Computed values

At the r2SCAN+rVV10 level, tetragonal ordered Sr<sub>0.5</sub>Ca<sub>0.5</sub>S (P4/nmm, no. 129) shows a 1D u<sub>rms</sub>(Sr) at 298 K of 0.086 Å, a 1D u<sub>rms</sub>(Ca) at 298 K of 0.095 Å and a 1D u<sub>rms</sub>(S) at 298 K of 0.090 Å.

According to r²SCAN, hexagonal Ca<sub>3</sub>BN<sub>3</sub> (P6<sub>3</sub>/m, no. 176) has a 1D u<sub>rms</sub>(Ca) at 298 K of 0.080 Å, a 1D u<sub>rms</sub>(B) at 298 K of 0.076 Å and a 1D u<sub>rms</sub>(N) at 298 K of 0.081 Å.

According to r²SCAN, orthorhombic barium yttrium oxide (Cmcm, no. 63) has a 1D u<sub>rms</sub>(Ba) at 298 K of 0.083 Å, a 1D u<sub>rms</sub>(Y) at 298 K of 0.071 Å and a 1D u<sub>rms</sub>(O) at 298 K of 0.084 Å.

At the r2SCAN+rVV10 level, tetragonal BiLa<sub>2</sub> (I4/mmm, no. 139) shows a 1D u<sub>rms</sub>(La) at 298 K of 0.103 Å and a 1D u<sub>rms</sub>(Bi) at 298 K of 0.095 Å.

According to r²SCAN, trigonal Cu<sub>2</sub>ZrP<sub>2</sub> (P-3m1, no. 164) has a 1D u<sub>rms</sub>(Zr) at 298 K of 0.070 Å, a 1D u<sub>rms</sub>(Cu) at 298 K of 0.089 Å and a 1D u<sub>rms</sub>(P) at 298 K of 0.070 Å.

According to r²SCAN, Sc7In3N2 (Cmmm) has a 1D u<sub>rms</sub>(Sc) at 298 K of 0.074 Å, a 1D u<sub>rms</sub>(In) at 298 K of 0.079 Å and a 1D u<sub>rms</sub>(N) at 298 K of 0.071 Å.

At the r²SCAN level, rhombohedral RbIn<sub>3</sub>Cr<sub>2</sub>O<sub>14</sub>H<sub>6</sub> (R-3m, no. 166) shows a 1D u<sub>rms</sub>(Rb) at 298 K of 0.130 Å, a 1D u<sub>rms</sub>(In) at 298 K of 0.092 Å, a 1D u<sub>rms</sub>(Cr) at 298 K of 0.096 Å, a 1D u<sub>rms</sub>(O) at 298 K of 0.123 Å and a 1D u<sub>rms</sub>(H) at 298 K of 0.172 Å.

According to r2SCAN+U, trigonal CrBiTeO<sub>6</sub> (P-31c, no. 163) has a 1D u<sub>rms</sub>(Bi) at 298 K of 0.076 Å, a 1D u<sub>rms</sub>(Cr) at 298 K of 0.062 Å, a 1D u<sub>rms</sub>(Te) at 298 K of 0.057 Å and a 1D u<sub>rms</sub>(O) at 298 K of 0.082 Å.

According to r²SCAN, TiMnIrGe (F-43m) has a 1D u<sub>rms</sub>(Ti) at 298 K of 0.058 Å, a 1D u<sub>rms</sub>(Mn) at 298 K of 0.059 Å, a 1D u<sub>rms</sub>(Ir) at 298 K of 0.054 Å and a 1D u<sub>rms</sub>(Ge) at 298 K of 0.062 Å.

According to r²SCAN, orthorhombic PtSi<sub>2</sub> (Pnnm, no. 58) has a 1D u<sub>rms</sub>(Pt) at 298 K of 0.064 Å and a 1D u<sub>rms</sub>(Si) at 298 K of 0.075 Å.

According to r²SCAN, tetragonal sodium thioantimonate has a 1D u<sub>rms</sub>(Na) at 298 K of 0.213 Å, a 1D u<sub>rms</sub>(Sb) at 298 K of 0.123 Å and a 1D u<sub>rms</sub>(S) at 298 K of 0.156 Å.

At the r²SCAN level, trigonal IrGaCaO<sub>6</sub> (P-31c, no. 163) shows a 1D u<sub>rms</sub>(Ca) at 298 K of 0.091 Å, a 1D u<sub>rms</sub>(Ga) at 298 K of 0.089 Å, a 1D u<sub>rms</sub>(Ir) at 298 K of 0.072 Å and a 1D u<sub>rms</sub>(O) at 298 K of 0.093 Å.

According to r2SCAN+U, angelellite (Fe<sub>4</sub>O<sub>11</sub>As<sub>2</sub>) has a 1D u<sub>rms</sub>(Fe) at 298 K of 0.071 Å, a 1D u<sub>rms</sub>(As) at 298 K of 0.062 Å and a 1D u<sub>rms</sub>(O) at 298 K of 0.082 Å.

At the r2SCAN+rVV10 level, orthorhombic In<sub>7</sub>CsS<sub>9</sub> (Pmmn, no. 59) shows a 1D u<sub>rms</sub>(Cs) at 298 K of 0.188 Å, a 1D u<sub>rms</sub>(In) at 298 K of 0.122 Å and a 1D u<sub>rms</sub>(S) at 298 K of 0.121 Å.

According to r²SCAN, hexagonal Cu<sub>4</sub>Zr<sub>3</sub>Ge<sub>2</sub> (P-62m, no. 189) has a 1D u<sub>rms</sub>(Zr) at 298 K of 0.068 Å, a 1D u<sub>rms</sub>(Cu) at 298 K of 0.080 Å and a 1D u<sub>rms</sub>(Ge) at 298 K of 0.066 Å.

At the r2SCAN+rVV10 level, tetragonal SnSr<sub>4</sub>S<sub>5</sub> (I4, no. 79) shows a 1D u<sub>rms</sub>(Sr) at 298 K of 0.098 Å, a 1D u<sub>rms</sub>(Sn) at 298 K of 0.126 Å and a 1D u<sub>rms</sub>(S) at 298 K of 0.103 Å.